Crystal & Symmetry & Method & Net magnetic moment [μB per atom] \\
\hline
RuLi$_{2}$Br$_{6}$ & #162 & rVV10 & 0.22 \\